DFT results

Al-for-Hf substitution in a monoclinic HfO2(010) stack with TiN(001) electrodes on both sides and 7.5 extra O per nm², interface 1, m-HfO2 side, 5.8 Å from the electrode's surface plane, site bonded to 7 O, 9.4×10¹³ /cm² | HSE06 (remark: one site in one model) | charge state at the electrode's Fermi level: -1 e | number of Bader electrons that the electrode gains from the defect: -0.37 | length of the Al atom's shortest bond, to O: 1.830 Å | Bader charge of the Al atom: 2.59 e